When aqueous [MoO2(C7H4O3)(OH)(H2O)]⁻ (distorted octahedral, singlet, ligand bound by 1 carboxyl O and 1 phenolic O; ligand, in any protonation state: salicylate) is calculated with ωB97M-V/SMD//B3LYP-D4 with no outer waters, the intrinsic atomic orbital charge on Mo is 1.87 e, the intrinsic atomic orbital charge on the salicylate ligand is -1.25 e, the intrinsic atomic orbital charge on the water ligand is 0.08 e, the mean intrinsic atomic orbital charge per oxo ligand is -0.64 e, the intrinsic atomic orbital charge on the hydroxide ligand is -0.43 e and the intrinsic atomic orbital charge on the most positive H is 0.424 e.